Simulation summary

With r²SCAN+U, we obtain for orthorhombic gallium ferrite a Gibbs free energy of OH adsorption of 0.19 eV, an overpotential for the oxygen evolution reaction (OER) of 0.81 V and a free energy change from *OH to *O of 2.04 eV.
With r²SCAN, we obtain for YRuO3 (Pnma) a Gibbs free energy of OH adsorption of -0.71 eV, an overpotential for the oxygen evolution reaction (OER) of 1.15 V, a free energy change from *OH to *O of 0.95 eV and an absolute deviation of ΔG_O − ΔG_OH from 1.6 eV of 0.65 eV.
With r²SCAN+U, we obtain for Ca$_2$NiTeO$_6$ (P2$_1$/c, No. 14) a Gibbs free energy of OH adsorption of 1.18 eV, an overpotential for the oxygen evolution reaction (OER) of 0.93 V, a free energy change from *OH to *O of 2.16 eV and an absolute deviation of ΔG_O − ΔG_OH from 1.6 eV of 0.56 eV.
With r²SCAN+U, we obtain for Y$_3$VO$_6$ (R-3, No. 148) a Gibbs free energy of OH adsorption of -0.11 eV, an overpotential for the oxygen evolution reaction (OER) of 1.43 V, a free energy change from *OH to *O of 0.37 eV and an absolute deviation of ΔG_O − ΔG_OH from 1.6 eV of 1.23 eV.
With r²SCAN, we obtain for perovskite NdVO$_3$ a Gibbs free energy of OH adsorption of -1.43 eV, an overpotential for the oxygen evolution reaction (OER) of 1.97 V, a free energy change from *OH to *O of 0.05 eV and an absolute deviation of ΔG_O − ΔG_OH from 1.6 eV of 1.55 eV.
Calculations on K$_3$V$_3$O$_8$ (P-3m1, No. 164) with r²SCAN+U yield a Gibbs free energy of OH adsorption of 0.00 eV, an overpotential for the oxygen evolution reaction (OER) of 1.80 V, a free energy change from *OH to *O of 0.31 eV and an absolute deviation of ΔG_O − ΔG_OH from 1.6 eV of 1.29 eV.
With r²SCAN+U, we obtain for Sr$_2$V$_3$O$_9$ (Cc, No. 9) a Gibbs free energy of OH adsorption of 0.07 eV, an overpotential for the oxygen evolution reaction (OER) of 1.60 V and an absolute deviation of ΔG_O − ΔG_OH from 1.6 eV of 0.84 eV.
Calculations on BaNd$_2$CoO$_5$ (Immm, No. 71) with r²SCAN+U yield a Gibbs free energy of OH adsorption of 0.08 eV, an overpotential for the oxygen evolution reaction (OER) of 0.58 V, a free energy change from *OH to *O of 1.81 eV and an absolute deviation of ΔG_O − ΔG_OH from 1.6 eV of 0.21 eV.
With r²SCAN+U, we obtain for GeVO$_4$ (I4$_1$md, No. 109) a Gibbs free energy of OH adsorption of 0.39 eV, an overpotential for the oxygen evolution reaction (OER) of 1.51 V and a free energy change from *OH to *O of 0.71 eV.
Calculations on HgNb2O6 (Pbcn) with r²SCAN yield a Gibbs free energy of OH adsorption of 2.20 eV, an overpotential for the oxygen evolution reaction (OER) of 1.29 V, a free energy change from *OH to *O of 2.52 eV and an absolute deviation of ΔG_O − ΔG_OH from 1.6 eV of 0.92 eV.
Calculations on orthorhombic BTO with r²SCAN yield a Gibbs free energy of OH adsorption of 0.85 eV, an overpotential for the oxygen evolution reaction (OER) of 0.61 V, a free energy change from *OH to *O of 1.84 eV and an absolute deviation of ΔG_O − ΔG_OH from 1.6 eV of 0.24 eV.
Calculations on CoPt$_3$O$_6$ (Cmmm, No. 65) with r²SCAN+U yield a Gibbs free energy of OH adsorption of 2.00 eV, an overpotential for the oxygen evolution reaction (OER) of 0.77 V, a free energy change from *OH to *O of 1.86 eV and an absolute deviation of ΔG_O − ΔG_OH from 1.6 eV of 0.26 eV.
With r²SCAN+U, we obtain for FeSb2O4 (P42/mbc) a Gibbs free energy of OH adsorption of 0.46 eV, an overpotential for the oxygen evolution reaction (OER) of 1.25 V, a free energy change from *OH to *O of 0.89 eV and an absolute deviation of ΔG_O − ΔG_OH from 1.6 eV of 0.71 eV.
Calculations on GeMoO4 (I41md) with r²SCAN+U yield a Gibbs free energy of OH adsorption of -0.08 eV, an overpotential for the oxygen evolution reaction (OER) of 1.86 V, a free energy change from *OH to *O of 0.28 eV and an absolute deviation of ΔG_O − ΔG_OH from 1.6 eV of 1.32 eV.
With r²SCAN+U, we obtain for Ta$_2$MoO$_6$ (P-31m, No. 162) a Gibbs free energy of OH adsorption of -0.45 eV, an overpotential for the oxygen evolution reaction (OER) of 1.57 V, a free energy change from *OH to *O of 0.23 eV and an absolute deviation of ΔG_O − ΔG_OH from 1.6 eV of 1.37 eV.
Calculations on LiMn4O8 (Cm) with r²SCAN+U yield a Gibbs free energy of OH adsorption of -0.24 eV, an overpotential for the oxygen evolution reaction (OER) of 0.77 V, a free energy change from *OH to *O of 1.75 eV and an absolute deviation of ΔG_O − ΔG_OH from 1.6 eV of 0.15 eV.
With r²SCAN+U, we obtain for LuVO$_3$ (Pnma, No. 62) a Gibbs free energy of OH adsorption of -0.79 eV, an overpotential for the oxygen evolution reaction (OER) of 1.67 V, a free energy change from *OH to *O of 0.29 eV and an absolute deviation of ΔG_O − ΔG_OH from 1.6 eV of 1.31 eV.
With r²SCAN+U, we obtain for ilmenite-type manganese metastannate a Gibbs free energy of OH adsorption of 0.95 eV, an overpotential for the oxygen evolution reaction (OER) of 0.58 V, a free energy change from *OH to *O of 1.81 eV and an absolute deviation of ΔG_O − ΔG_OH from 1.6 eV of 0.21 eV.
Calculations on Sr2MnSbO6 (I4/m) with r²SCAN+U yield a Gibbs free energy of OH adsorption of 0.36 eV, an overpotential for the oxygen evolution reaction (OER) of 1.04 V, a free energy change from *OH to *O of 2.27 eV and an absolute deviation of ΔG_O − ΔG_OH from 1.6 eV of 0.67 eV.
With r²SCAN+U, we obtain for FeO (ferrous oxide) (C2/c, No. 15) a Gibbs free energy of OH adsorption of 0.59 eV.
Calculations on InMoO$_4$ (Cmmm, No. 65) with r²SCAN+U yield a Gibbs free energy of OH adsorption of 0.15 eV, an overpotential for the oxygen evolution reaction (OER) of 1.56 V, a free energy change from *OH to *O of 0.60 eV and an absolute deviation of ΔG_O − ΔG_OH from 1.6 eV of 1.00 eV.
Calculations on murdochite-type Ni6MnO8 (Fm-3m) with r²SCAN+U yield a Gibbs free energy of OH adsorption of 2.05 eV, an overpotential for the oxygen evolution reaction (OER) of 0.82 V, a free energy change from *OH to *O of 1.91 eV and an absolute deviation of ΔG_O − ΔG_OH from 1.6 eV of 0.31 eV.
With r²SCAN+U, we obtain for BaCo$_3$(P$_2$O$_7$)$_2$ (P2$_1$/c, No. 14) a Gibbs free energy of OH adsorption of 1.70 eV, an overpotential for the oxygen evolution reaction (OER) of 0.82 V, a free energy change from *OH to *O of 2.05 eV and an absolute deviation of ΔG_O − ΔG_OH from 1.6 eV of 0.45 eV.
Calculations on La4Co3O9 (Pnma) with r²SCAN yield a Gibbs free energy of OH adsorption of -0.38 eV, an overpotential for the oxygen evolution reaction (OER) of 0.89 V, a free energy change from *OH to *O of 1.09 eV and an absolute deviation of ΔG_O − ΔG_OH from 1.6 eV of 0.51 eV.
Calculations on β-iron(II) molybdate with r²SCAN+U yield a Gibbs free energy of OH adsorption of 0.97 eV, a free energy change from *OH to *O of 2.27 eV and an absolute deviation of ΔG_O − ΔG_OH from 1.6 eV of 0.67 eV.
Calculations on inverse trirutile Cr$_2$WO$_6$ (P4$_2$/mnm, No. 136) with r²SCAN+U yield a Gibbs free energy of OH adsorption of 1.02 eV, an overpotential for the oxygen evolution reaction (OER) of 0.50 V and a free energy change from *OH to *O of 1.28 eV.
Calculations on CdNb2O6 (Pbcn) with r²SCAN yield a Gibbs free energy of OH adsorption of 2.02 eV, an overpotential for the oxygen evolution reaction (OER) of 0.90 V, a free energy change from *OH to *O of 2.13 eV and an absolute deviation of ΔG_O − ΔG_OH from 1.6 eV of 0.53 eV.
Calculations on GaCrSbO6 (P42nm) with r²SCAN+U yield a Gibbs free energy of OH adsorption of 1.27 eV, an overpotential for the oxygen evolution reaction (OER) of 0.53 V, a free energy change from *OH to *O of 1.28 eV and an absolute deviation of ΔG_O − ΔG_OH from 1.6 eV of 0.32 eV.
Calculations on In2VO5 (Pna21) with r²SCAN+U yield a Gibbs free energy of OH adsorption of 0.14 eV, an overpotential for the oxygen evolution reaction (OER) of 1.08 V, a free energy change from *OH to *O of 0.91 eV and an absolute deviation of ΔG_O − ΔG_OH from 1.6 eV of 0.69 eV.
With r²SCAN+U, we obtain for Fe$_3$(PO$_4$)$_2$(OH)$_3$ (Pbcn, No. 60) a Gibbs free energy of OH adsorption of 2.27 eV, an overpotential for the oxygen evolution reaction (OER) of 1.04 V and a free energy change from *OH to *O of 2.13 eV.
With r²SCAN, we obtain for triclinic silver dimolybdate a Gibbs free energy of OH adsorption of 2.27 eV, an overpotential for the oxygen evolution reaction (OER) of 1.04 V, a free energy change from *OH to *O of 2.16 eV and an absolute deviation of ΔG_O − ΔG_OH from 1.6 eV of 0.56 eV.
With r²SCAN+U, we obtain for Mn$_5$O$_8$ (C2/m, No. 12) a Gibbs free energy of OH adsorption of 1.25 eV, an overpotential for the oxygen evolution reaction (OER) of 0.93 V and a free energy change from *OH to *O of 2.16 eV.